First-principles data

Co6Zn2CdSi3 [Cmmm] / SevenNet-0 (machine-learned potential) / ΔH_f -0.3 eV per atom
Zr4Ti4Cu3Ag [Cm] / vdW-DF-C09 (remark: doubtful: it includes the strain energy of another functional's geometry) / ΔH_f -0.1 eV per atom
NaLi2Nb3Rh3In3 [Imm2] / r2SCAN+SOC / ΔH_f -0.3 eV per atom
SrAs2S6 [P-31m] / DFT (PBEsol) / ΔH_f -0.3 eV per atom
BaSn2O3 [Cmcm] / SCAN / ΔH_f -2.0 eV per atom
TiTa2Mo6 [P-31m] / DFT (r2SCAN) / ΔH_f -0.1 eV per atom
WPt2 [Cmcm] / hybrid DFT (HSE06) (remark: doubtful: it includes the strain energy of another functional's geometry) / ΔH_f -0.4 eV per atom
Ti2CrMnO8 [Cm] / DFT (r2SCAN) / ΔH_f -2.6 eV per atom
vanadyl molybdate (VMoO5) [P4/n] / DFT (r2SCAN) (remark: doubtful: it includes the strain energy of another functional's geometry) / ΔH_f -2.3 eV per atom
Sr4Bi2S [I4/mmm] / DFT (LDA) / ΔH_f -1.3 eV per atom
Gd2S3-type scandium oxide / r2SCAN+rVV10 / ΔH_f -3.8 eV per atom [experimental value: Sc2O3 (Mn2O3 type, Ia-3): formation enthalpy = -1908.6 kJ/mol, or -3.9563 eV/atom (298 K)]
Pd4SeS7 [P3m1] / HSE06+D3(BJ) (remark: doubtful: it includes the strain energy of another functional's geometry) / ΔH_f -0.3 eV per atom
Ti3TaRu2 [P4/mmm] / DFT (r2SCAN) / ΔH_f -0.6 eV per atom
Ti4AgAu3Zn8 [I4/mmm] / DFT (r2SCAN) (remark: doubtful: it includes the strain energy of another functional's geometry) / ΔH_f -0.2 eV per atom
germanium phosphide (GeP) [R-3m] / PET-OMat-S (machine-learned potential) (remark: doubtful: it includes the strain energy of another functional's geometry) / ΔH_f 0.0 eV per atom [experimental value: GeP (C2/m): formation enthalpy = -21 kJ/mol (298.15 K)]
ScSeS [C2/m] / TM (remark: doubtful: it includes the strain energy of another functional's geometry) / ΔH_f -1.6 eV per atom
Sc6AgTe2 [P-62m] / PET-OMat-S (machine-learned potential) / ΔH_f -0.6 eV per atom
stannite Cu2HgGeTe4 [I-42m] / DFT (PBEsol) / ΔH_f -0.1 eV per atom
Zr4Ta2C5 [C2/m] / DFT (LDA) (remark: doubtful: it includes the strain energy of another functional's geometry) / ΔH_f -0.9 eV per atom
Ni3Ag6InSb [Cm] / DFT (r2SCAN) (remark: doubtful: it includes the strain energy of another functional's geometry) / ΔH_f 0.1 eV per atom
Hf5S8Se2 [C2/m], atomically thin sheet, number of layers: 1 / HSE06+D3(BJ) (remark: doubtful: it includes the strain energy of another functional's geometry) / ΔH_f -1.7 eV per atom
Sc6In2O [Fm-3m] / DFT (LDA) (remark: doubtful: it includes the strain energy of another functional's geometry) / ΔH_f -1.1 eV per atom
BaMgGa4 [P6/mmm] / MACE-MPA-0 (machine-learned potential) / ΔH_f -0.4 eV per atom
InAl2N3 [Cc] / DFT (LDA) (remark: doubtful: it includes the strain energy of another functional's geometry) / ΔH_f -1.2 eV per atom
alpha-silicon nitride [P31c] / hybrid DFT (HSE06) / ΔH_f -1.2 eV per atom [experimental value: formation enthalpy = -828.9 kJ/mol (α)]
CaHgI2 [R-3m] / DFT (r2SCAN) (remark: doubtful: it relaxed to a cell whose proportions differ from the given one's by over 8%) / ΔH_f -1.4 eV per atom
SrLa7 [Immm] / DFT (r2SCAN) / ΔH_f 0.0 eV per atom
CaCo4Sn6 [I-42m] / BLYP (remark: doubtful: it includes the strain energy of another functional's geometry) / ΔH_f 0.0 eV per atom
Hf3S2SeTe3 [P31m] / TM (remark: doubtful: it includes the strain energy of another functional's geometry) / ΔH_f -1.2 eV per atom
MgCrF6 [P312] / DFT (PBEsol) / ΔH_f -2.8 eV per atom
Zr10Ga6N [P-31m] / hybrid DFT (HSE06) (remark: doubtful: it includes the strain energy of another functional's geometry) / ΔH_f -0.8 eV per atom
Zr2AgIn [P4/mmm] / vdW-DF-C09 (remark: doubtful: it includes the strain energy of another functional's geometry) / ΔH_f -0.2 eV per atom